Q: What does PBE0-D3(BJ)/SMD//B3LYP-D4 give for the aqueous cleavage of the Si-H bond of Si(CH3)3-H (a cluster model of hydrogen-rich SiC or SiCO) by F⁻ (with 3 extra explicit water molecules and 1 M etchant, via an associative route) (remark: this method missed its lab check)?
A: The Gibbs free energy of the reactant complex relative to the separated reactants at 25 °C is 26.2 kJ mol⁻¹, the Gibbs free energy of the first transition state (Si-F bond formation) relative to the separated reactants at 25 °C is 109.3 kJ mol⁻¹, the free-energy difference at 25 °C (first intermediate, an adduct, minus separated reactants) is 104.5 kJ mol⁻¹, the ΔG_TS2 relative to the free reactants (Si-H breaking, T = 25 °C) is 106.0 kJ mol⁻¹, the relative Gibbs energy ΔG of INT2 (bond cleaved, incoming group bound to the central atom, 25 °C, separated reactants as zero) is 77.9 kJ mol⁻¹ and the G_rel of the 3rd TS (H transfer, T = 25 °C, zero at separated reactants) is 90.3 kJ mol⁻¹.

Q: What does HSE06-D3(BJ)//r²SCAN+rVV10 with a CCSD(T) cluster correction give for the etch step (*N)2(*NH)Si(OH) + HF(g) + NH3(g) → (*N)2(*NH)SiF + H2O(g) + NH3(g) (HF replacing OH, with NH3 as the proton's relay) on β-Si3N4(0001) with 6.0 OH and 6.0 NH per nm² (1.50 nm² cell) (remark: r2SCAN+rVV10 missed its lab check on barriers; a higher saddle may lie on the way; a lower path may exist; the saddle covers only a later part of the step; the surface is metastable, as it has a lower form)?
A: The transition state energy ETS referenced to the free reactants is 0.25 eV.

Task: estimate the HSE06-D3(BJ)//r²SCAN+rVV10 result for the reaction O-H* + HfCl4 → O-HfCl3* + HCl (first ligand exchange) on hydroxylated (-111) surface of monoclinic HfO2, bearing 2.3 terminal and 2.3 bridging OH groups per square nanometre (cell cross-section 1.31 nm² parallel to the surface) (remark: r2SCAN+rVV10 missed its lab check on barriers; other bonds change too).
Answer: transition-state energy relative to the adsorbed state 1.09 eV

Task: estimate the DD-r²SCAN result for the point defect K_Al in AlN (M_tot = 0 μ_B at q = 0, M_tot = 1 μ_B at q = -1) (remark: the spin is unsure; may be a broken-symmetry spin state).
Answer: acceptor ionization energy (0/−1) 2.23 eV and charge-state transition level (0/−1) under the CBM 4.42 eV

Task: estimate the DD-PBE0 on HSE06 geometries result for the Na_Sr–Na_Sr center in tetragonal SrTiO3 (I4/mcm) (charge -1, spin 1/2, about C1 symmetry, nucleus: Sr with 12 O at 2.59 to 2.93 Å, 2.79 Å from the atom with the most spin) (remark: this charge is never the stable one; some of the distortion may be the host's own).
Answer: nuclear quadrupole coupling constant of ⁸⁷Sr -7.62 MHz and integrated spin magnetization in the atom's Voronoi volume -0.003 electrons

Task: estimate the r²SCAN+rVV10 result for antipolar orthorhombic (Pbca) HfO2 co-doped with 6.25 cat.% Y and 6.25 cat.% V (σ = 0, single SQS configuration, Hf28Y2V2O64).
Answer: mean net Bader charge of Y 2.25 e, mean net Bader charge of Hf 2.73 e, mean net Bader charge of V 2.35 e and mean net Bader charge of O -1.34 e

Task: estimate the HSE06 result for Si on C's site next to Ti on Si's site in 4H-SiC (P63mc) (in its lowest form at each charge) (remark: not checked against measurements).
Answer: lowest eigenvalue of the elastic dipole tensor in charge state -1, with the Fermi level at the VBM (positive for lattice expansion) 21.2 eV, P2 (principal elastic dipole components ordered P1 ≤ P2 ≤ P3, positive = expansive), q = -1, EF = E_VBM 31.9 eV and largest principal value of the elastic dipole tensor in charge state -1 with the Fermi level at the VBM (positive for lattice expansion) 33.9 eV

Task: estimate the r²SCAN result for Ti substituting for Si at the (211) twin boundary in C11b MoSi2 (substituting for Si 2.5 Å from the boundary plane, one solute atom per 0.85 nm²) (remark: not checked against measurements).
Answer: segregation energy E_seg (zero: solute substituting in bulk MoSi2, negative: bound) -0.58 eV

Task: estimate the DD-PBE0 on HSE06 geometries result for the Na_i–Zn_Si center in Si (charge 0, spin 1/2, about Cs symmetry, nucleus: Si with 3 Si at 2.33 to 2.41 Å, 1 Zn at 2.71 Å and 1 Na at 2.77 Å, with the most spin) (remark: probably depends on the cell's size).
Answer: integrated spin magnetization in the atom's Voronoi volume 0.252 electrons

Task: estimate the harmonic transition-state theory on rev-vdW-DF2 result for N(CH3)2* → CH3NCH2* + H* on Al/Cu-terminated η2-CuAl(001) (axes b < c < a) (remark: this method missed its lab check on barriers; the barrier may be too low, as DFT didn't follow the whole path).
Answer: log10 of the forward rate coefficient in s⁻¹ at 200 °C 5.5, log10 of the forward rate coefficient in s⁻¹ at 300 °C 6.9, log10 of the forward rate coefficient in s⁻¹ at 400 °C 7.8 and log10 of the backward rate constant in site⁻¹ s⁻¹ at 300 °C and unit coverages 7.1

Q: What does rev-vdW-DF2 give for H2(ads) → 2 H(ads) on Al/Ir-terminated IrAl(110), I precoverage 4.9 nm⁻² (1.02 nm² of surface per periodic cell) (remark: not checked against measurements; it may split as it lands)?
A: The ΔrE for separately adsorbed species is -0.57 eV.

Task: estimate the r²SCAN+rVV10 result for a single Co adatom on Cu(100) with Ag in a quarter of its top layer (remark: this method missed its lab check on metal adatoms; the added element's arrangement is assumed).
Answer: energy change on adsorbing an isolated atom on the surface (negative if bound) -3.250 eV